4H-SiC, V_Si–S_C, 4H polytype, charge -1, spin 1/2, on the hexagonal site of C and the quasi-cubic site of Si, about C1 symmetry, nucleus: C with 3 Si at 1.84 to 1.85 Å, with the most spin by HSE06 -> isotropic ¹³C hyperfine coupling a 107 MHz, axial ¹³C hyperfine coupling b (A∥ = a + 2b) 62.0 MHz, net spin on the atom (in its Voronoi cell) 0.715 electrons, net s spin on the atom (in its PAW sphere) 0.027 electrons, net p spin on the atom (in its PAW sphere) 0.352 electrons
C [Fd3̄m], Co_C, charge -1, spin 1, about C3v symmetry, nucleus: C with 3 C at 1.51 to 1.52 Å and 1 Co at 1.76 Å, 1.76 Å from the atom with the most spin by PBEsol on HSE06 geometries -> isotropic ¹³C hyperfine coupling a -10.5 MHz, axial ¹³C hyperfine coupling b (A∥ = a + 2b) -0.32 MHz, net spin on the atom (in its Voronoi cell) -0.006 electrons